Calculated properties

Cd₂Zn₄S₅Se (Cm), neutral Cdᵢ, 36-atom cell, from the pure elements by DFT (PBEsol) → E_f 3.13 eV
MgSc₆SnN₈ (P4̄2m), neutral V_{N} (next to 3 Sc and 1 Sn), 32-atom cell, from the pure elements by DFT (PBEsol) → E_f 2.77 eV
Ba₂TiMoO₆ (Fm3̄m), neutral V_{Ti}, 40-atom cell, from the pure elements by HSE06 hybrid DFT (remark: doubtful: it includes the strain energy of another functional's geometry) → E_f 4.09 eV
CsMg₂Cd₂As₃ (P4mm), neutral V_{Cs}, 32-atom cell, from the pure elements by DFT (PBEsol) → E_f 2.81 eV
Sr₂IrPdO₆ (P1̄), neutral V_{Sr}, 30-atom cell, from the pure elements by DFT (PBEsol) (remark: doubtful) → E_f 6.87 eV
Ga₂AlB₃As₆ (Cm), neutral Bᵢ, 48-atom cell, from the pure elements by MACE-MPA-0 (machine-learned potential) → E_f 1.57 eV
Ta₆W₅Ru (Immm), neutral Hᵢ, 24-atom cell, from the pure elements by DFT (PBEsol) (remark: doubtful: it relaxed to a cell whose proportions differ from the given one's by over 8%) → E_f 0.05 eV
Hf₃TiC₂N₂ (C2/m), neutral V_{Hf} (site 3 of 4), 48-atom cell, from the pure elements by SG4 (remark: doubtful: it includes the strain energy of another functional's geometry) → E_f 3.64 eV
B₇P₄AsSb₂ (Cm), neutral Liᵢ, 42-atom cell, from the pure elements by SevenNet-l3i5 (machine-learned potential) → E_f 0.44 eV
NiAs-type AlP (P63/mmc), neutral P-on-Al antisite, 72-atom cell, P-rich by r2SCAN meta-GGA (remark: doubtful) → E_f 0.87 eV
SnGe₁₅ (R3m), neutral V_{Ge} (site 14 of 15), 48-atom cell, Sn-rich by DFT-LDA (remark: doubtful: it includes the strain energy of another functional's geometry) → E_f 2.47 eV
In₇P₄Sb₃ (P1), neutral In_{P} (site 3 of 4), 28-atom cell, from the pure elements by r2SCAN meta-GGA → E_f 2.02 eV